crystal	symmetry	system	theory	remark	result
ZnGa2HfN4	I-42m	-	GW (G₀W₀@HSE06)	-	calculated energy band gap 3.65 eV
intermetallic SrMgCuGa	R3m, No. 160	-	HSE12	-	V/N 25.2 Å3/atom
Sr3SeTe2	Immm	-	GGA-PBEsol	-	frequency of the lowest Γ-point optical mode (negative values denote imaginary frequencies) 63.07 cm⁻¹; ε∞ (isotropic average) 5.979; mean phonon thermal conductivity κph at a temperature of 300 K 5.384 W m⁻¹ K⁻¹; directionally averaged lattice thermal conductivity at room temperature without isotope scattering 5.492 W m⁻¹ K⁻¹; n_avg (long-wavelength limit, mean over directions) 2.445
PtCo2NiGe2	Pmm2	-	vdW-DF-cx	-	calculated energy band gap 0.00 eV
MoCu2	P6/mmm	-	HSE	-	frequency of the lowest Γ-point optical mode (negative values denote imaginary frequencies) 60.71 cm⁻¹
intermetallic CoCuNi₂	P2/m, No. 10	-	EAM (force field)	-	V/N 11.2 Å3/atom
InAlPSb	R3m, No. 160	on the lattice of InGaPSb	GGA-PBEsol	without LO-TO splitting	highest optical phonon frequency at Γ 421 cm⁻¹
intermetallic Mg₅CdZn₄Sn₂	I4/mmm, No. 139	+2.4% biaxial strain in the (001) plane	HSE	-	V/N 20.6 Å3/atom
V₂MoO₈ (vanadium molybdenum oxide)	Cmm2, No. 35	-	HSE	doubtful: it relaxed to a cell whose proportions differ from the given one's by over 8%	calculated energy band gap 2.67 eV
Fe₄Co₂Al₃Si₃ (iron cobalt aluminum silicide)	Imm2, No. 44	-	GGA-PBEsol	-	formation enthalpy -0.62 eV atom⁻¹
Ti₂Mo₂S₅Se₃	P3m1, No. 156	+2.25% shear strain between [11-20] and [1-100]	HSE06+D3(BJ)	-	DOS within ~0.4 eV of EF 0.110 states/eV per atom; energy difference ΔE with respect to the unstrained lattice 1.992 meV/atom; shearing stress (τ) 1.576 GPa
TlSbTeO6	P312	-2% biaxial strain in the (0001) plane	r²SCAN	-	(0001) out-of-plane strain 1.935 %